DFT results

rhodium metal in Fm3̄m, #225, isolated [110] nanowire with a diameter of 1.67 nm, made, 43 atoms/cell / DFT-r2SCAN (remark: not checked against measurements; magnetic here, unlike the bulk, perhaps spuriously) / excess energy over the bulk crystal (0 K): 0.515 eV/atom / excess energy per nominal surface area (0 K): 2.51 J/m²
titanium trialuminide in I4/mmm, #139, isolated 2.28 nm thick (112) slab, D0₂₂ structure, 10 atomic layers / RPBE on rescaled r²SCAN geometries (remark: not checked against measurements) / excess energy over the bulk crystal (0 K): 0.121 eV/atom / excess energy per nominal surface area (0 K): 1.39 J/m²
TaAs in I41md, free-standing 1.86 nm diameter [100] nanowire, 54 atoms per repeat, as Ta27As27 / DFT-r2SCAN (remark: not checked against measurements; partly reconstructed from the ideal cut; magnetic here, unlike the bulk, perhaps spuriously) / excess energy over the bulk crystal (0 K): 0.523 eV/atom / excess energy per nominal surface area (0 K): 2.25 J/m²
TaN in Fm-3m, free-standing 0.99 nm diameter [100] nanowire, 32 atoms per repeat, as Ta16N16 / RPBE on rescaled r²SCAN geometries (remark: not checked against measurements) / excess energy over the bulk crystal (0 K): 0.280 eV/atom / excess energy per nominal surface area (0 K): 1.03 J/m²
palladium monosilicide in Pnma, #62, isolated 1.21 nm thick (010) slab, 7-atomic-layer-thick film / DFT-r2SCAN (remark: not checked against measurements) / excess energy over the bulk crystal (0 K): 0.219 eV/atom / excess energy per nominal surface area (0 K): 1.43 J/m²
purple plague in Fm3̄m, #225, isolated [110] nanowire with a diameter of 0.57 nm, made, 6-atom Al₄Au₂ repeat unit / DFT-r2SCAN (remark: not checked against measurements; partly reconstructed from the ideal cut; magnetic here, unlike the bulk, perhaps spuriously) / excess energy over the bulk crystal (0 K): 1.157 eV/atom / excess energy per nominal surface area (0 K): 1.46 J/m²
Ru2Al3 in I4/mmm, free-standing 0.36 nm thick (101) film, 6 atomic layers, both faces Al-terminated and cut 0.58 Å above the next Al layer / DFT-r2SCAN (remark: not checked against measurements; partly reconstructed from the ideal cut) / excess energy over the bulk crystal (0 K, surplus atoms referred to Al metal): 0.820 eV/atom / excess energy per nominal surface area (0 K, surplus atoms referred to Al metal): 1.75 J/m²
ditantalum silicide in I4/mcm, #140, isolated [001] nanowire with a diameter of 0.98 nm, made, 24-atom Ta₁₆Si₈ repeat unit / RPBE on rescaled r²SCAN geometries (remark: not checked against measurements; partly reconstructed from the ideal cut) / excess energy over the bulk crystal (0 K): 1.101 eV/atom / excess energy per nominal surface area (0 K): 2.66 J/m²